At the optB88-vdW//rev-vdW-DF2 level, the elementary step N2H4* + F* → NH2NH* + HF* on Ir(111) (remark: the same calculation in rev-vdW-DF2 missed its lab check; a lower minimum lies just before the saddle; the top lies below the separated reactants or products) shows an activation barrier from the separately adsorbed reactants of -0.02 eV.

At the RPBE//rev-vdW-DF2 level, the reaction MoCl* + H* → Mo* + HCl* on Si-terminated hexagonal MoSi2(10-11) (remark: the saddle is mainly another motion than the bond's breaking) shows an activation barrier from the separately adsorbed reactants of 2.23 eV.

According to RPBE//rev-vdW-DF2, the reaction Ru(dmpd)* + O* → Ru(CH3C(CH)CHC(CH2)CH3)* + OH* on Ru(0001) (dmpd: 2,4-dimethylpentadienyl) has an activation barrier from the separately adsorbed reactants of 1.64 eV.

At the optB88-vdW//rev-vdW-DF2 level, MoO2Br2* + BH2* → MoO2Br* + BH2Br* on Mo(111) (remark: the same calculation in rev-vdW-DF2 missed its lab check; only an estimate, as no saddle converged; a reactant or product has no intact minimum) shows an activation barrier from the separately adsorbed reactants of 1.57 eV.

At the r²SCAN+rVV10//rev-vdW-DF2 level, the reaction Cu(acac)* + H* → Cu* + Hacac* on Cu(111) (Hacac: acetylacetone (enol), acac: acetylacetonate) (remark: the same calculation in rev-vdW-DF2 missed its lab check; the saddle is only one stage's, and another may be higher; DFT didn't follow the whole path) shows an activation barrier from the separately adsorbed reactants of 1.24 eV.

According to RPBE//rev-vdW-DF2, the reaction H2* + F* → HF* + H* on Si-terminated TaSi2(10-12) (remark: DFT didn't follow the whole path) has an activation barrier from the separately adsorbed reactants of 1.35 eV.

According to rev-vdW-DF2, the elementary step C2H2* + O* → CHC* + OH* on Rh(211) (remark: this method missed its lab check) has an activation barrier from the separately adsorbed reactants of 1.28 eV.

According to optB88-vdW//rev-vdW-DF2, AlH(CH3)2I* + TiI3* -> Ti(CH3)I3* + AlH(CH3)I* on γ-TiAl(110) with Al termination (remark: the same calculation in rev-vdW-DF2 missed its lab check; an adsorbate has partly split; only an estimate, as no saddle converged) has an activation barrier from the separately adsorbed reactants of 0.19 eV.